When CdBr in R$\bar{3}$m, rhombohedral (temperature: 300) is calculated with Boltzmann equation in r2SCAN+rVV10 (remark: relaxed again to a c axis 8% shorter than its try's), the directionally averaged lattice contribution to the thermal conductivity at 300 K (DFT, r2SCAN) is 1.28 W m-1 K-1, the minimum over directions of the lattice thermal conductivity κ$_{l}$ at 300 K from r2SCAN Boltzmann transport is 0.65 W m-1 K-1, the κ$_{L}$ anisotropy (max/min) at 300 K from the r²SCAN phonon BTE is 2.43, the mean phonon Γ/ω at 300 K (r2SCAN BTE) is 5.80 % and the coherence fraction κ$_{C}$/(κ$_{P}$ + κ$_{C}$) at 300 K from r2SCAN BTE calculations is 5.00 %.